Computed values

Q: What does r2SCAN give for Cu2Ga2Te3S (space group C2)?
A: The photon energy at which the absorption coefficient reaches 10 μm⁻¹ is 1.666 eV, the reflectance R at λ = 589 nm is 36.07 %, the RI at 589 nm is 3.414, the k (589 nm) is 1.371, the RI at 193 nm is 1.768 and the k (193 nm) is 2.184.

Q: What does PBEsol+SOC give for Br5Cs2Ni (space group I4mm)?
A: The highest spin magnetic moment among all atomic sites is 0.648 Bohr magnetons and the maximum on-site orbital magnetic moment (absolute value) is 0.055 Bohr magnetons.

Task: estimate the PBEsol result for a (110) slab of CuIr (~8 Å thick ({110} of the parent tetragonal lattice), outermost Cu replaced by Ru).
Answer: E_vac − E_F 5.52 eV

Q: What does PET-OMAD-S (machine-learned potential) give for Sr5Mg (space group R32)?
A: The enthalpy of formation is 0.04 eV/atom.

Task: estimate the HSE06 result for a neutral missing N atom (v_N) (site 5 of 5) in C2N5Nb6W (space group P1) (supercell size: 28 atoms).
Answer: electronic density of states near the Fermi level (within about 0.4 eV) 0.212 states/eV per atom

Task: estimate the PBEsol result for Li incorporated on the Pd sublattice (Li_Pd) in L12 Pd3Ti (substitution level 1/24).
Answer: substitutional energy 1.08 eV

Task: estimate the r2SCAN result for Pt incorporated on the Pb sublattice (Pt_Pb) in rocksalt lead telluride (substitution level 1/16) (remark: doubtful).
Answer: substitutional energy 2.34 eV

Task: estimate the HSE03 result for the (110) surface of NiAu3 (space group P4/mmm) (4.1 Å film) (remark: doubtful: it includes the strain energy of another functional's geometry).
Answer: E_surf 0.76 J/m^2